DFT results

Within LDA, monoclinic InSbF$_{6}$ (#12) (ε_[100] = +1.5%, uniaxial) is found to have a calculated E$_{g}$ of 2.66 eV.
monoclinic GaIn$_{2}$As$_{3}$ (#12) ((001) plane strained biaxially by +1%) was studied in r2SCAN, where its volume per atom equals 23.1 A^3/atom.
Within SevenNet-0+D3(BJ) (machine-learned potential), trigonal SnHf$_{4}$S$_{5}$Se$_{5}$ (#156) is found to have a G$_{H}$ of 21.58 GPa, a polycrystalline Young's modulus (Hill) of 54.59 GPa, an elastic stiffness coefficient c$_{11}$ of 113.3 GPa, an elastic stiffness coefficient c$_{12}$ of 35.73 GPa, an elastic stiffness coefficient c$_{13}$ of 15.34 GPa and an elastic stiffness coefficient c$_{33}$ of 40.26 GPa.
orthorhombic SnHgCuAgSe$_{4}$ (#40) was studied in PBEsol, where its near-Fermi-level density of states (DOS, window half-width ≈ 0.4 eV) equals 0.305 states/eV per atom and its configurational energy (I-4 ordering taken as zero) equals 40.24 meV atom⁻¹.
Within HSE06, tetragonal BiY$_{2}$S$_{2}$ (#139) is found to have a formation energy of -1.48 eV per atom.
Within MS2, cubic Mn$_{4}$WZr (#216) is found to have a near-Fermi-level density of states (DOS, window half-width ≈ 0.2 eV) of 1.269 states/eV per atom.
Within r²SCAN-L, monoclinic B$_{2}$SbAs (#8) (ε_[100] = +2%, uniaxial) is found to have an electron band mass of 0.30 m_e.
Within r2SCAN, HgZn3S2Se2 (Pmm2) is found to have a bulk elastic modulus of 67 GPa.
tetragonal GaFe$_{5}$Mn$_{2}$ (#139) was studied in PBEsol, where its elastic stiffness coefficient c$_{13}$ equals 183.5 GPa, its elastic stiffness coefficient c$_{33}$ equals 210.7 GPa, its elastic stiffness coefficient c$_{44}$ equals 173.4 GPa, its highest spin moment of any atom equals 2.470 μB, its Poisson's ratio (Voigt–Reuss–Hill average) equals 0.325 and its aggregate compressional wave velocity V$_{P}$ equals 5.808 km s⁻¹.
Within r²SCANh, triclinic SnAg$_{2}$SiTe$_{4}$ (#1) (ε_[010] = +3%, uniaxial) is found to have a calculated E$_{g}$ of 0.61 eV.
monoclinic Ni$_{3}$GeSe$_{4}$ (#7) was studied in PBEsol+DMFT, where its calculated E$_{g}$ equals 0.00 eV.
tetragonal InAg$_{2}$Gd (#123) (P4/mmm ordering, 33% unlike pairs) was studied in HISS, where its magnetic moment per atom equals 1.80 μ_B/atom.